| Crystal | Symmetry | experimental value | Theory | Result |
|---|---|---|---|---|
| NaTl<sub>3</sub>Se<sub>4</sub> | No. 124 | - | r2SCAN+rVV10 | theoretical density 7.34 g/cc; energy relative to the most stable decomposition products 9 meV atom⁻¹; cohesion energy 2.89 eV per atom |
| CaLa<sub>2</sub>Bi<sub>3</sub> | No. 71 | - | r2SCAN+rVV10 | theoretical density 7.32 g/cc; energy relative to the most stable decomposition products 81 meV atom⁻¹; cohesion energy 4.15 eV per atom; total density of states (TDOS) at E<sub>F</sub> 0.73 per eV per atom |
| BaMgH4 | Cmcm | - | r2SCAN+rVV10 | theoretical density 3.45 g/cc; energy relative to the most stable decomposition products 6 meV atom⁻¹; cohesion energy 2.76 eV per atom |
| alpha-BiB<sub>3</sub>O<sub>6</sub> | No. 5 | density 4.8969 g/cm³ (single crystal) | DFT-r2SCAN | theoretical density 4.93 g/cc; energy relative to the most stable decomposition products 12 meV atom⁻¹; cohesion energy 6.09 eV per atom |